Simulation summary

crystal & symmetry & system & functional & remark & result \\
\hline
O-site vacancy in a low-density amorphous InGaZnO4 model (4.75 g/cm³) & - & sample #4 (168 atoms), Fermi level at the CBM, relative to ½O2 & HSE06 & a learned potential made the glass; not checked against measurements & defect formation energy at the lowest-energy site, q = +2 2.67 eV \\
polar orthorhombic (Pca21) HfO2 with Lu on 6.25% of the cation sites and Ta on 6.25% of the cation sites & - & stress-free, one quasi-random Hf28Lu2Ta2O64 cell, lowest unconstrained path found for polarization reversal in 32 formula units & LDA & not checked against measurements & ferroelectric switching barrier 57.9 meV per formula unit \\
H in place of one Si atom in the top plane of the Si-terminated tetragonal WSi2(112) surface & - & H sits at the side of the vacancy, whose formation is included & BEEF-vdW on rescaled rev-vdW-DF2 geometries & the same calculation in rev-vdW-DF2 missed its lab check on pure metals & substitution energy (H taken from gaseous ½ H2, Si returned to solid Si) 0.49 eV; seg. energy (ref. like site at depth 4.4 Å, negative favors this site) -1.96 eV \\
amorphous Al2O3 with 7.2 F per nm² & - & reaction Al* + 3 F* + 2 Hhfac(g) → Al vacancy + AlF(hfac)2(g) + 2 HF(g) at a top Al atom (originally bonded to 2 O and 2 F), 1.11 nm² cell & rev-vdW-DF2//r2SCAN+rVV10 & r2SCAN+rVV10 missed its lab check on which materials etch; one patch of a glass that a learned potential made; the surface is metastable, as it has a lower form & overall energy of reaction per atom etched 1.93 eV \\
reaction CCHCHCCHC* → CHCCHCHC* + C* on Rh(111) precovered with 4.0 CO per nm² & - & 1.01 nm² of surface per periodic cell & harmonic transition-state theory on rev-vdW-DF2 & this method missed its lab check on clean surfaces' barriers & log10 k_fwd (s⁻¹) at 200 °C -0.7; log10 k_fwd (s⁻¹) at 300 °C 1.8; log10 k_fwd (s⁻¹) at 400 °C 3.6; log10 of the backward rate constant in site⁻¹ s⁻¹ at 300 °C and unit coverages 2.6 \\
CH3C(O)CHCCH2 adsorbed on the Mo (321) facet & - & - & RPBE//rev-vdW-DF2 & the same calculation in rev-vdW-DF2 missed its lab check & E_ad (negative = bound) -2.90 eV; formation energy relative to CH4(g), H2O(g) and H2(g) 4.86 eV \\
elementary step Ti(N(CH3)2)2Cl2* + AlI3* → Ti(N(CH3)2)2Cl* + AlClI3* over the Al-terminated (110) surface of γ-TiAl & - & - & harmonic transition-state theory on RPBE//rev-vdW-DF2 & a bond is so stretched that an adsorbate may be little more than its pieces; only an estimate, as no saddle converged; a reactant or product has no intact minimum & log10 of the backward rate constant in site⁻¹ s⁻¹ at 300 °C and unit coverages 5.9 \\
gas-phase dissociation Se(iPr)⁻ → Se + iPr⁻ & - & - & ωB97M-V//ωB97X-D3(BJ) & not checked against measurements & 0 K dissociation energy 4.64 eV \\
perovskite LaAlO3 & - & (111) film at -2% biaxial strain, space group C2/m & r2SCAN+rVV10 & not checked against measurements; its symmetry isn't settled & ⟨La–X⟩ bond length 2.627 Å; shortest La bond length 2.512 Å; ECN of La 11.5; maximum deviation of lanthanum from its ideal crystallographic position 0.01 Å; ⟨Al–X⟩ bond length 1.876 Å; shortest Al bond length 1.871 Å \\
gaseous XeF⁺ & - & singlet, cation of: xenon monofluoride & ωB97X-D3(BJ) & - & Xe–F interatomic distance 1.855 Å \\
hydroxylated m-HfO2(-111) slab with 2.3 singly coordinated and 2.3 bridge-bonded OH groups per nm² of surface & - & surface O atom (bonded to 3 Hf, and to Hf of the adsorbate; 1.5 Å below the adsorbate-free surface's top heavy atom) beside the adsorbed product of the step O-H* + O-Hf(NEt2)3* → (O)2Hf(NEt2)2* + HNEt2 (earlier: Hf(NEt2)4 binds at O-H and loses NEt2 as HNEt2), adsorbed at a surface density of 0.76 × 10¹⁴ per cm² & PBEsol ΔSCF on r2SCAN+rVV10 geometries & its lab check passed, but had no case like this; the product may have lower forms & O 1s XPS peak position on a binding-energy scale zeroed at the adsorbate-free surface's vacuum level and calibrated with one measured line 535.48 eV; O 1s binding energy shift relative to the substrate peak 0.13 eV \\
Ti3AlC(001)/m-HfO2(001)/Ti3AlC(001) MIM structure & - & O atom (bonded to 3 Hf at 2.04 to 2.24 Å; 4.7 Å into the monoclinic HfO2(001) from the electrode's outer plane) in a stack & r2SCAN & one small model of the interface; the stack's own moments are left out & Bader partial charge q of oxygen (ground state) -1.35 e; electron accumulation on the atom upon its core ionization, counted over bands within approx. 1 eV of the Fermi level 0.00 \\
gaseous MoCp2F2⁻ & - & rearranged, anion of: bis(cyclopentadienyl)difluoromolybdenum & ωB97M-V//ωB97X-D3(BJ) & - & ground state multiplicity M 4 \\
amorphous SiO2 with 4.1 OH per nm² & - & reaction O-H* + AlMe3 → O-AlMe2* + CH4 (first ligand exchange), 1.45 nm² cell & r2SCAN+rVV10 & one patch of a glass that a learned potential made & highest occupied level of the slab relative to the vacuum level before the reaction -8.14 eV; energy of the slab's lowest unoccupied state relative to the vacuum level before reaction -1.94 eV; μ_z(TS) − μ_z(initial surface) per cell with z pointing out of the surface 0.02 e Å \\
rutile-structured TiO2 with Ti-site Zr substitution (1 in 8 f.u.) & - & (110) film at +2% biaxial strain, space group Cm, the ideal rutile cell's axes a ≤ b & r2SCAN+rVV10 & not checked against measurements; functionals disagree on how polar it is; for one orientation of the dopants; its symmetry isn't settled; undoped rutile TiO2 comes out much too soft; includes local shifts around the defects & site-averaged Ti polar displacement δ_a 0.004 Å; average b-axis polar displacement of titanium atoms 0.004 Å; mean Ti polar displacement ⟨u_c⟩ 0.001 Å \\
Ga1 N1 & - & substitutional silicon on the nitrogen site, charge 0, Cs but nearly C3v symmetry, local vibrational mode: the 2nd highest of 3, in a phonon gap & r2SCAN & its lab check passed, but had no case like this & ν_harm 442 cm⁻¹; harmonic frequency with the defect's ²⁸Si replaced by ³⁰Si 433 cm⁻¹ \\
oxidative addition reaction Ru(C6H6) + SiH4 → RuH(C6H6)(SiH3) in the gas phase & - & - & r2SCAN-D4//ωB97X-D3(BJ) (ωB97X-V for some structures) & the same calculation in ωB97M-V missed its lab check on transition metals' reaction enthalpies & Δ_rH(298 K) -192.5 kJ mol⁻¹ \\
bare Si(100), with buckled dimers (p(2×2)) & - & C atom (in C5O5W; bonded to O and W; one of 5 alike) of reacted W(CO)6 (split into C5O5W (on Si) and CO (on Si)), coverage 0.85 per nm² & r2SCAN+rVV10 & other products may be lower & carbon–oxygen bond length 1.15 Å; carbon–tungsten bond length 2.04 Å; height above the topmost non-hydrogen atom of the adsorbate-free surface 2.0 Å \\
Cu2O(100) with 5.6 bridging OH per 100 Å² (model for the native oxide on copper) & - & reaction MoOCl4 → MoOCl3* + Cl*, cell footprint 1.43 nm² & r2SCAN+rVV10 & - & interatomic distance across the newly formed Mo–O bond in the relaxed product 2.09 Å; interatomic distance across the newly formed Cl–Cu bond in the relaxed product 2.51 Å \\
the reaction C2H4* → 2 CH2* on Ru(10-11) & - & - & r2SCAN+rVV10//rev-vdW-DF2 & the same calculation in rev-vdW-DF2 missed its lab check & activation energy from the adsorbed reactant 0.87 eV; E_a,app (from the gas-phase reactant) -1.04 eV \\
CuAu-ordered GaAlAs2 & No. 115 & substitutional zirconium on the gallium site, ordered phase of the alloy & HSE06 & less sure for a partly filled d or f shell; this method missed its lab check & (+/0) thermodynamic transition level above the valence band edge 1.21 eV; (+/0) thermodynamic transition level below the conduction band edge 0.64 eV \\
bare RuAl (110) substrate & - & Cl atom (bonded to Al and 2 Ru of the surface) of reacted SiCl2 (split into ClSi (on Al and Ru) and Cl (on Al and Ru)), adsorbed at a surface density of 1.00 × 10¹⁴ per cm² & r2SCAN ΔSCF on r2SCAN+rVV10 geometries & its lab check passed, but had no case like this; other products may be lower & binding energy E_b of the chlorine 2p3/2 level with respect to the Fermi energy after calibration to one experimental line 198.82 eV \\
tetragonal (P42/nmc) HfO2 with Sc on 6.25% of the cation sites and Ta on 6.25% of the cation sites & - & stress-free, one quasi-random Hf28Sc2Ta2O64 cell & PBEsol & the same calculation in r2SCAN+rVV10 missed its lab check & energy above the polar orthorhombic phase (Pca2_1) 71.0 meV per formula unit \\
In-doped polar orthorhombic HfO2 (Pca2₁) with In on 6.25% of cation sites and charge-compensating vacancies on 1.56% of O sites & - & (111) film, equibiaxial strain 0%, one SQS realization, cell contents Hf30In2O63 & r2SCAN & not checked against measurements & calculated band gap (counting any defect levels) 4.0 eV \\
amorphous In-Zn oxide (In:Zn = 2:1) & - & In atom (bonded to 6 O; 2.26 Å from the defect) at an O vacancy holding one H (charge +1; as H on metal; the missing O was bonded to 3 In and 1 Zn; nearest metals Zn at 2.2 Å, In at 2.2 Å, In at 2.3 Å, In at 2.3 Å and Zn at 3.4 Å) & LAK on r2SCAN geometries & such values missed their lab check, which had only other elements; a learned potential made the glass & nuclear quadrupole interaction constant C_Q(¹¹⁵In) 258 MHz \\
Pd2Si & P-62m & Si vacancy & r2SCAN & not checked against measurements; the vibrations may not be converged with the k-points; the crystal distorts easily, so it may depend on the cell; may be far off, as the crystal is nearly unstable & Vineyard attempt frequency along c 4.5 THz \\
the reaction AlH(N(CH3)2)* → AlH* + N(CH3)2* on Al-terminated Al3Ti(110) & - & - & r2SCAN+rVV10//rev-vdW-DF2 & this method puts whole depositions too far uphill & energy of reaction with all species adsorbed separately 0.30 eV \\
bare NiSi(010), in the setting Pnma, whose b is the shortest axis & - & surface Si atom (bonded to H, 4 Ni and Si; 0.1 Å above the adsorbate-free surface's top heavy atom) beside reacted H2S (split into SH (on Si) and H (on Si)), coverage 0.89 per nm² & r2SCAN on r2SCAN+rVV10 geometries & the thin slab distorts; the surface is metastable, as it has a lower form; other products may be lower & ground-state partial charge on Si from Bader analysis 0.86 e; Si Bader charge (core-hole state, incl. hole charge) -0.06 e \\
an adlayer of atomic Si on Si/Ti-terminated Ti5Si3(0001) & - & 1.44 nm² cell & rev-vdW-DF2 & the program warned about an electronic state & mean atoms-in-molecules (Bader) net charge per adsorbate at 6.3 per square nanometre -0.30 e; φ (coverage 16.7 nm⁻²) 4.63 eV; mean atoms-in-molecules (Bader) net charge per adsorbate at 16.7 per square nanometre -0.13 e \\
the reaction N2H4* → 2 NH2* on N/Ti-terminated TiN(100) & - & - & r2SCAN+rVV10//rev-vdW-DF2 & not checked against measurements & energy of reaction with all species adsorbed separately -1.80 eV \\
gas-phase dissociative electron attachment e⁻ + Al(OEt) → Al⁻ + OEt & - & - & r2SCAN-D4//ωB97X-D3(BJ) & not checked against measurements; a structure keeps a stray imaginary mode & E_th (thermochemical, 0 K) 4.19 eV \\
substrate-free ZrO2 film 6 cation layers thick, cut parallel to the (001) plane of the tetragonal P42/nmc crystal & - & Miller indices referred to a 3.6 × 3.6 × 5.2 Å cell, 2 HCl adsorbed per 26 Å² surface cell on each side & PBEsol on r2SCAN+rVV10 geometries & not checked against measurements & surface energy per unit area (mean of both faces, relative to the crystal and free HCl at 0 K) -0.2 J/m²; total energy referenced to the bulk monoclinic (P21/c) crystal and isolated HCl molecules at T = 0 K 24.9 meV per cation; parent-crystal ΔE vs. bulk monoclinic (P21/c) 78.7 meV per cation; ΔE_ads per HCl vs. the bare slab (exothermic if negative) -1.253 eV \\